Q: What does DFT (r2SCAN) give for Mg$_{2}$CuN (Cmcm, #63)?
A: The atomic volume is 13.5 Å3/atom.

Task: estimate the DFT (r2SCAN) result for HfRhPdIn (F$\bar{4}$3m, #216).
Answer: atomic volume 17.1 Å3/atom

Q: What does DFT (r2SCAN) give for CaGa$_{3}$CmO$_{7}$ (P2$_{1}$, #4)?
A: The atomic volume is 13.6 Å3/atom.

Q: What does r²SCAN+rVV10 give for Ba$_{6}$Sb$_{2}$AsTe (P2$_{1}$/c, #14)?
A: The atomic volume is 45.0 Å3/atom.